DFT results

pristine monoclinic HfO2(001), etch step Cl2(g) → Cl (on 1 Hf and 1 O) + Cl (on 2 Hf) (Cl2 breaking its Cl-Cl bond), 1.06 nm² supercell | r²SCAN+rVV10 (remark: the saddle covers only a later part of the step; the saddle may be that of another motion; the surface is metastable, as it has a lower form) | zero-point correction to the activation barrier (from the start of the path): -0.01 eV | zero-point correction to the transition-state energy (relative to the separated reactants): 0.01 eV
reaction CH3CHCHC* → CH2CHCHC* + H* on Si-terminated ZrSi2(021) (axes c < a < b) | RPBE//rev-vdW-DF2 | activation barrier from the adsorbed reactant: 1.37 eV
second transition state of water attack on the SiO2 model cluster Si(OSiH3)2Cl-OSiH3 in aqueous solution (Si–O cleavage pathway), 3 further explicit waters, in pure water, associative path; at this point: H transfer | ωB97M-V/SMD//B3LYP-D4 | Si-O Wiberg bond order (bond to the leaving group): 0.58 | intrinsic atomic orbital charge on the central Si: 1.72 e | intrinsic atomic orbital charge on the leaving O: -1.02 e
one Au atom on free-standing monolayer 1H-MoSe2 with O in place of one Se of the upper face, where it lands from above | r²SCAN+rVV10 | Bader charge of Au: -0.04 e | Hirshfeld moment of Au: 0.54 μB | net spin moment: 1 μB | shortest Au-Se distance: 2.66 Å
anatase cell of 8 TiO2 units with yttrium replacing 2 of the titanium atoms and 2 H in the interstices, lowest-energy arrangement identified, zero stress, space group P1, ideal anatase setting with a ≤ b, monodomain, clamped (constant-strain) response at 0 K | PBEsol (remark: the same calculation in r2SCAN+rVV10 missed its lab check; the anatase cell is partly reconstructed) | mean static permittivity: 43.5 | static permittivity along a: 53.6 | static permittivity along b: 37.7 | static permittivity along c: 39.2
CCHC(O)CHCC/Rh(211) | rev-vdW-DF2 (remark: this method missed its lab check) | formation energy (against CH4(g), H2O(g) and H2(g)): 6.75 eV
L12 NbRu3 (Pm-3m), (110) top surface, current in that plane and perpendicular to [001], single crystal with fully diffuse surfaces | r²SCAN + a Boltzmann size-effect model (remark: not checked against measurements; its bulk resistivity comes from a calculation that missed its lab check) | thin-film resistivity at 295 K (5 nm thick): 17.5 μΩ cm | thin-film resistivity at 295 K (10 nm thick): 15.2 μΩ cm | thin-film resistivity at 295 K (20 nm thick): 14.0 μΩ cm
monoclinic Ga2O3, Mg_Ga center, Ga_oct site, charge state -1, scattering by free carriers not included, isotropic average | r²SCAN + T-matrix and Boltzmann transport (remark: this method missed its lab check on dopants that give free carriers; the defect's scattering is probably a little low) | lattice thermal conductivity at 300 K (1e17 defects/cm³): 18.7 W/(m K) | lattice thermal conductivity at 300 K (1e18 defects/cm³): 18.7 W/(m K) | lattice thermal conductivity at 300 K (1e19 defects/cm³): 18.6 W/(m K) | lattice thermal conductivity at 300 K (1e20 defects/cm³): 17.9 W/(m K) | lattice thermal conductivity at 300 K (1e21 defects/cm³): 14.0 W/(m K)
a-Y2O3/a-SiO2 stack, O atom (bonded to 2 Si at 1.62 to 1.64 Å with an angle of 130°; 5.7 Å into the amorphous SiO2 from the interface) in a stack | HSE06 ΔSCF (remark: atoms' shifts narrowly missed their lab check; one small model of the interface; includes this model's interface dipole) | core-level O 1s binding-energy shift (relative to the mean line inside the amorphous Y2O3): 3.40 eV
a-In-Zn-O (cation ratio In:Zn = 1:2), O atom (bonded to 1 In and 3 Zn; 3.58 Å from the defect) at an O vacancy holding one H (charge +1; as H on metal; the missing O was bonded to 2 In and 2 Zn; nearest metals Zn at 2.0 Å, Zn at 2.1 Å, In at 2.1 Å, In at 2.4 Å and Zn at 3.4 Å) | LAK on r²SCAN geometries (remark: such values missed their lab check; a learned potential made the glass) | quadrupole coupling C_Q of ¹⁷O: 2.52 MHz
t-O2Zr, Zn_Zr center, μi = μi(pure element) for every species | r²SCAN with HSE06 band edges (remark: not checked against measurements) | formation energy with Fermi level in mid gap: 7.22 eV | most stable charge with Fermi level in mid gap: -2 e
reaction Ru(Me-amd)2(CO)2(g) + 5 CH3CH2OH(g) → Ru(s) + 5 CH3CHO(g) + 2 CH2CO(g) + 2 N2(g) + 6 CH4(g), Me-amd: N,N'-dimethylacetamidinate | ωB97M-V with measured sublimation enthalpies (remark: this method missed its lab check) | reaction enthalpy at 298 K: 0.38 eV
PH adsorbed on Si-terminated Mo3Si(110) | rev-vdW-DF2 (remark: this method missed its lab check) | formation energy (against PH3(g) and H2(g)): -1.35 eV
the gas-phase reaction AlMe2Cl(PMe3) → AlMe2Cl + PMe3 | ωB97M(2)//PBE0-D3(BJ) (remark: this method missed its lab check) | bond dissociation enthalpy at 298 K: 101.3 kJ/mol
gaseous MnBr(CO), name: bromo(carbonyl)manganese | ωB97M-V//ωB97X-D3(BJ) (remark: not checked against measurements) | vertical ionization energy: 7.64 eV | adiabatic ionization energy: 7.10 eV
OH-terminated amorphous SiO2 (4.1 OH nm⁻²), band of the torsion of OH bonded to Si (one mode per cell) at the reacting site before the step O-SiHCl2* + H2O → O-SiHCl(OH)* + HCl (earlier: SiHCl3 binds at O-H and loses Cl as HCl), 1.5 nm² surface cell | PBEsol (remark: not checked against measurements; one small patch, and a learned potential made the glass; less sure, as it couples to atoms that were held) | infrared intensity (per cell, field normal to the surface): 2.4 km/mol
F on O's site in amorphous InGaZnO4, at an O site originally bonded to Ga at 1.86 Å, In at 2.17 Å, Zn at 2.18 Å, Zn at 2.19 Å, Fermi level at the conduction band minimum, against ½F2 and ½O2 | r2SCAN (remark: a learned potential made the glass; not checked against measurements; one site in one model) | formation energy (charge +1): -1.11 eV
bare W(110), reaction Mo(CO)6 → Mo(CO)5* + CO* at a full inhibitor layer of methanethiol (bound by MeSH → CH3S* + ½ H2; 8.1 per nm²), 1.48 nm² cell, gas at 10 Pa | transition-state theory on rev-vdW-DF2//r²SCAN+rVV10 (remark: not checked against measurements; a higher saddle may lie on the way; from a constrained structure, not a true saddle; other bonds change too; the inhibitors move aside, over an unknown barrier; the top may be a constrained point on the way into the layer; with estimated vibrations) | log10 of the rate constant of the reaction from the adsorbed state in s⁻¹ (250 °C): -20.6
CaCdPd (Pnma), geometry optimized at the r²SCAN level, axis convention b < a < c | r2SCAN | ballistic conductance per area (across the (111) plane): 0.502 ×10¹⁵ S/m²
wurtzite AlN with B on 8.33% of the cation sites and Lu on 8.33% of the cation sites, stress-free, one quasi-random Al40B4Lu4N48 cell | HSE06 (remark: not checked against measurements) | lattice constant a: 3.123 Å | lattice constant c: 4.941 Å
single gas-phase pair of neutral Li and N atoms, stationary Li atom bombarded by N at the stated lab energy, classical treatment, repulsive wall only, lowest state found | scalar-relativistic r²SCAN (remark: not checked against measurements) | nuclear stopping cross section (at 302 eV): 99.5 eV Å² | nuclear stopping cross section (at 905 eV): 133 eV Å² | nuclear stopping cross section (at 3018 eV): 150 eV Å² | nuclear stopping cross section (at 9055 eV): 123 eV Å²
reaction Al(N(CH3)2)(Cp)* → Al(Cp)* + N(CH3)2* on Al-terminated RuAl(100) | rev-vdW-DF2 (remark: this method puts whole depositions too far uphill) | reaction energy (each species adsorbed separately): 0.85 eV
the reaction Ir(Me-amd)(CO)2(g) + SiH2Cl2(g) → IrSi(s) + 1/2 CH3CHNCH3(g) + 1/2 CH3NCCH2(g) + CH2NH(g) + 2 CO(g) + 2 HCl(g), Me-amd: N,N'-dimethylacetamidinate | CCSD(T) with measured sublimation enthalpies and rev-vdW-DF2's formation energy of the solid | reaction enthalpy at 298 K: 2.49 eV
wurtzite BeO (P63mc), vacancy of O, charge 0, atom: O with 4 Be at 1.64 to 1.66 Å, 2.7 Å from the defect | r²SCAN ΔSCF (remark: such values missed their lab check) | core-level O 1s binding-energy shift (relative to the perfect crystal): -0.08 eV | initial-state part of the O 1s shift (relative to the perfect crystal): 0.05 eV | final-state (screening) part of the O 1s shift (relative to the perfect crystal): -0.13 eV